r²SCAN gives the (203) C3NbTi2 surface [Pnma, orthorhombic] a surface energy per unit area of 1.63 J/m2.

r²SCAN predicts that the (221) surface of FeAl6 [Cmcm] (no spin) has a surface energy per unit area of 1.30 J/m2.

r2SCAN+rVV10 gives the (101) Ag2SiTe4Zn surface [I-4, tetragonal] a surface energy per unit area of 0.41 J/m2.

r²SCAN gives the (001) C3Cr2V2 surface [Cmcm, orthorhombic] a surface energy per unit area of 2.17 J/m2.

r²SCAN predicts that the (11-1) BiInS2 surface [P21/m, monoclinic] has a surface energy per unit area of 0.19 J/m2.

r²SCAN gives the (010) surface of La2Ni4Zn5 [Fmmm] (no spin) a surface energy per unit area of 1.16 J/m2.

r²SCAN gives a (11-23) slab of BiScO3 (bismuth scandate) [R3c, rhombohedral] a surface energy per unit area of 1.09 J/m2.

r²SCAN gives the (001) epsilon-Ag3Sn surface [Pmmn, orthorhombic] (same facet, different termination) a surface energy per unit area of 0.68 J/m2.

r²SCAN predicts that the (0001) Al3NiY10 surface [P63/mmc, hexagonal] has a surface energy per unit area of 1.18 J/m2.

r²SCAN gives the (211) La2Se4Sr surface [I-42d, tetragonal] a surface energy per unit area of 0.66 J/m2.

r²SCAN predicts that the (11-1) As3Mg2PSi2 surface [C2, monoclinic] has a surface energy per unit area of 0.77 J/m2.

r²SCAN gives the (211) surface of SrCaAl4O8 [Imm2] a surface energy per unit area of 1.57 J/m2.

r2SCAN+rVV10 predicts that the (021) K2Pb2Se3 surface [C2/c, monoclinic] has a surface energy per unit area of 0.37 J/m2.

r²SCAN gives the (01-13) NTaTi surface [P3m1, trigonal] a surface energy per unit area of 2.99 J/m2.

r²SCAN predicts that the (001) AlFeMn surface [P4/nmm, tetragonal] has a surface energy per unit area of 2.02 J/m2.

r²SCAN predicts that the (111) B3Fe5 surface [I4/mcm, tetragonal] has a surface energy per unit area of 2.85 J/m2.